otherwise H-covered Si(001)-2×1, reaction Cl* + H* → HCl(g) (recombinative desorption; both atoms leave one Si atom) with both atoms from the first of two neighbouring top atoms that aren't dimerised (SiH-Cl and GeH-H), 2.36 nm² cell / transition-state theory on RPBE//r²SCAN+rVV10 (remark: r2SCAN+rVV10 missed its lab check on barriers) / lg(k/s⁻¹) at 400 °C -3.0 / lg(k/s⁻¹) at 600 °C 0.9 / lg(k/s⁻¹) at 800 °C 3.4 / lg(k/s⁻¹) at 1000 °C 5.0
Si(001)-(2×1):H surface with SB steps of the rebonded type, bare only at the reaction site, reaction Si2H6(g) → SiH3* + SiH3* (dissociative adsorption; SiH3 goes to the Si atom and SiH3 to the Ge atom) at two neighbouring rebonded atoms at a step's foot (bare Si and bare Ge), 4.73 nm² cell / transition-state theory on HSE06-D3(BJ)//r²SCAN+rVV10 (remark: r2SCAN+rVV10 missed its lab check on barriers) / log10 k$_{ads}$→TS (k in s⁻¹) at 800 °C 10.5 / log10 k$_{ads}$→TS (k in s⁻¹) at 1000 °C 10.8
low-cristobalite SiO$_{2}$(101) with 4.9 single silanol groups per square nanometre, reaction O-H* + HfCp(NMe2)3 → O-Hf(C5H5)(NMe2)2* + HNMe2 (first ligand exchange), 1.63 nm² cell / transition-state theory on ωB97M-V//r²SCAN+rVV10 (remark: r2SCAN+rVV10 missed its lab check on barriers; a lower path may exist) / log10 k$_{ads}$→TS (k in s⁻¹) at 100 °C 11.5 / log10 k$_{ads}$→TS (k in s⁻¹) at 200 °C 11.6 / log10 k$_{ads}$→TS (k in s⁻¹) at 300 °C 11.7 / log10 k$_{ads}$→TS (k in s⁻¹) at 400 °C 11.8